Simulation summary

formula  system  theory  remark  initial-state O 1s core-level binding energy shift relative to the pristine crystal for an atom 5.5 Å from the defect center [eV]
m-hafnium(IV) oxide  pair made of tin at the hafnium position and tantalum at the hafnium position, charge -1  r²SCAN  such values missed their lab check  -0.38